DFT results

Crystal & Symmetry & System & Theory & Result \\
\hline
PbCdAg$_2$S$_2$Se$_2$ & Fmm2, orthorhombic & under +1.2% shear between [100] and [010] & MS2 & DOS near E$_F$ (about ±0.2 eV) 0.089 states/eV per atom \\
Ti-Mo compound Ti$_4$Mo & I4/m, tetragonal & - & EAM (force field) & V/N 17.2 Å^3/atom \\
ordered Mg$_{0.2}$Zn$_{0.8}$Se$_{0.2}$Te$_{0.8}$ & R3m, rhombohedral & at p = 4 GPa & r2SCAN & V/N 26.4 Å^3/atom \\
Ru-Pt-Cu-Al compound Ru$_3$PtCu$_2$Al$_6$ & I4mm, tetragonal & - & HISS & calculated band gap E$_g$ 0.00 eV \\